Simulation summary

Formula	Space group	Method	Result	expt.
cubic CaH2	No. 225	PBE	ΔHf -0.5 eV/atom	CaH2 (Pnma): formation enthalpy = -186.2 kJ/mol (298 K)
tetragonal Mg3Ti4Nb2N9	No. 88	r2SCAN	ΔHf -1.5 eV/atom	-
tetragonal La2AlO3N	No. 107	the Wannier-Mott model (on r²SCAN's masses and permittivity)	computed exciton binding energy included in the optical gap 0.14 eV	-
Th2CoSi3	P6/mmm	r2SCAN	ΔHf -0.8 eV/atom	-